{"compound": "amorphous MoO3 with 4.1 OH/nm² (model of the native oxide on Mo)", "system": "reaction O-H* + Hf(NMe2)4 → O-Hf(NMe2)3* + HNMe2 (Hf(NMe2)4 = tetrakis(dimethylamido)hafnium) at a full inhibitor layer of (dimethylamino)trimethylsilane (bound by SiMe3(NMe2) + H* → SiC3H9* + C2H7N; 2.7 per nm²), 1.46 nm² slab cell, gas phase at 10 Pa", "method": "transition-state theory on HSE06-D3(BJ)//r2SCAN+rVV10", "remark": "not checked against measurements; a surface atom is drawn up, over an unknown barrier; from a constrained structure, not a true saddle; its electronic state is in doubt; may be too low, as electrons probably enter the slab's coarsely sampled conduction band; one patch of a glass that a learned potential made; the top may be a constrained point on the way into the layer; with estimated vibrations", "log10 of the site-normalized net reaction rate in s⁻¹ at 150 °C, with competing channels neglected": -7.3, "log10 of the site-normalized net reaction rate in s⁻¹ at 250 °C, with competing channels neglected": -6.6, "log10 of the site-normalized net reaction rate in s⁻¹ at 350 °C, with competing channels neglected": -6.1}
{"compound": "4H-SiC", "system": "C_i–H_i, 4H polytype, charge +1, Cs symmetry, local vibrational mode: the 2nd highest of 6, mainly a stretch of C-C", "method": "r2SCAN", "harmonic frequency shift on replacing the defect's hydrogen with deuterium [1/cm]": -9.0, "harmonic isotopic frequency ratio ω_H/ωD (D substituted for the H atom of the defect)": 1.006, "harmonic vibrational frequency shift on substituting ¹³C for the defect's ¹²C [1/cm]": -21.5, "harmonic isotope shift ν(¹³C) − ν(¹²C) for one C neighbor 1.34 Å from the defect's C [1/cm]": -32.2}
{"compound": "bare (111)-oriented rhodium surface", "system": "C atom (bonded to H, 2 C and Ru, and to Rh of the surface) of intact adsorbed Ru(EtCp)2, coverage = 1.01/nm2", "method": "r2SCAN ΔSCF on r2SCAN+rVV10 geometries", "remark": "not checked against measurements; partly dissociated, with a bond stretched by over 18%", "C 1s binding energy shift relative to C bonded to H, 2 C and Ru in gas-phase Ru(EtCp)2 (1.43, 1.43 and 2.18 Å from its heavy neighbors), with the adsorbate-free surface's work function added [eV]": -0.20, "initial-state part of the C 1s shift (relative to C bonded to H, 2 C and Ru in gaseous Ru(EtCp)2, 1.43, 1.43 and 2.18 Å from its heavy neighbours, after adding the adsorbate-free surface's work function) [eV]": 2.32, "final-state (screening) part of the C 1s shift (relative to C bonded to H, 2 C and Ru in gaseous Ru(EtCp)2, 1.43, 1.43 and 2.18 Å from its heavy neighbours, after adding the adsorbate-free surface's work function) [eV]": -2.52}
{"compound": "amorphous indium gallium zinc oxide with an atomic ratio of In:Ga:Zn = 2:2:1", "system": "O atom (bonded to 2 Ga and 1 Zn; 3.47 Å from the defect) at interstitial H (charge +1; as a hydroxyl; nearest metals Ga at 2.3 Å, Zn at 2.6 Å, Ga at 2.9 Å, In at 3.1 Å and Ga at 3.2 Å)", "method": "HSE06 on r2SCAN geometries", "remark": "such values missed their lab check; a learned potential made the glass; includes a lasting rearrangement of the glass; the sign means little, as η is near 1", "nuclear quadrupole coupling constant C_Q of ¹⁷O [MHz]": 5.44}
{"compound": "OH-terminated α-quartz SiO2(0001) (geminal silanols, 9.7 OH/nm²)", "system": "etch step (*O)Si(OH)3 + H2O(g) + NH3(g) → *OH + NH3(g) + Si(OH)4(g) (H2O breaking the last Si-O back bond, with NH3 as the proton's relay; once the site has reacted with 1 H2O), simulation box with 1.44 nm² in-plane area", "method": "HSE06-D3(BJ)//r2SCAN+rVV10", "remark": "r2SCAN+rVV10 missed its lab check on barriers; other bonds change too", "backward barrier from the surface-bound products [eV]": 0.49, "overall energy barrier (largest increase from any state to a subsequent one, including desorption) [eV]": 2.12}
{"compound": "t-phase Hf0.5Zr0.5O2 (space group P42/nmc) with 6.25 cation% Ge", "system": "lattice-matched to the polar phase's (001) plane under -2% biaxial strain, own minimum-energy orientation, cation disorder from a single Hf15Zr15Ge2O64 SQS", "method": "PBEsol", "remark": "not checked against measurements", "shortest pseudocubic lattice parameter [Å]": 4.914, "median of the three pseudocubic lattice parameters [Å]": 5.099, "longest cell edge in the pseudocubic setting [Å]": 5.162}
{"compound": "a-Si3N4 with an areal density of 4.3 per nm² for NH2 and 4.3 per nm² for NH", "system": "reaction N-H* + SiMe2(NMe2)2 → N-SiMe2(NMe2)* + HNMe2 (SiMe2(NMe2)2 = bis(dimethylamino)dimethylsilane), 1.16 nm² of surface per supercell", "method": "optB88-vdW//r2SCAN+rVV10", "remark": "not checked against measurements; its edge-sharing tetrahedra may be unusually reactive; one patch of a glass that a learned potential made; the slab has a lower form", "reaction energy before product desorption, relative to the separated reactants [eV]": -1.08, "overall reaction energy, separated reactants to separated products [eV]": -0.56, "desorption energy of the gaseous by-product [eV]": 0.52}
{"compound": "gas-phase dissociative ionization e⁻ + ZrMeCl2 → ZrMeCl⁺ + Cl + 2 e⁻", "method": "ωB97M-V//ωB97X-D3(BJ)", "remark": "not checked against measurements", "thermochemical reaction threshold ΔE(0 K) [eV]": 12.02}
{"compound": "aqueous [Cr(C4H4O6)(H2O)4]⁺", "system": "octahedral, quartet, ligand bound by 1 alcohol O and 1 carboxyl O, protonated at alcohol O and carboxyl O; ligand, in any protonation state: L-tartrate", "method": "B3LYP-D4/C-PCM with no outer waters", "maximum harmonic frequency ω_max [1/cm]": 3805}
{"compound": "bare anatase TiO2(101)", "system": "etch step *TiCl3 + HCl(g) → *TiCl3-Cl + H (on 1 O) (HCl splitting its H-Cl bond; once the site has reacted with 3 HCl), 1.16 nm² cell", "method": "rev-vdW-DF2//r2SCAN+rVV10", "remark": "not checked against measurements; a higher saddle may lie on the way; a lower path may exist; other bonds change too; the product isn't quite the equation's; the saddle covers only a later part of the step; the saddle covers only part of the step; the saddle may be that of another motion", "energy barrier for the back reaction [eV]": 0.58}
{"compound": "asymmetric (1 0 1)/(4 3 -5) GB with 44° misorientation in Os2Al3-type Ru2Al3", "method": "PBEsol", "remark": "not checked against measurements", "grain-boundary energy γGB [J m⁻²]": 1.59}
{"compound": "(10-10)-plane 180° domain wall of wz-Al0.917B0.083N", "system": "inversion domain boundary of zigzag IDB* type, one randomly generated alloy arrangement with 216 sites", "method": "r2SCAN+rVV10", "remark": "not checked against measurements", "domain wall formation energy (DWE) [mJ/m²]": 244, "mean barrier for sideways motion of the flat domain wall by one step [mJ/m²]": 513}